According to r2SCAN on r2SCAN+rVV10 geometries, a C atom (in C3H9NSi; bonded to 3 H and Si) of the adsorbed product of the step O-SiMe2(NMe2)* + H → O-SiMe(NMe2)* + CH4 (earlier: SiMe2(NMe2)2 binds at O-H and loses NMe2 as HNMe2) on (101) face of alpha-cristobalite SiO2 carrying 4.9 hydroxyls per square nanometre as single silanols (coverage 0.61 per nm²) (remark: the product may have lower forms) has a ground-state QTAIM charge of C of -0.79 e, a QTAIM charge of C in the presence of the core hole, including the hole's charge of -1.43 e and a Bader electrons gained by the adsorbate upon core-hole creation (overestimates the charge transfer) of 0.09.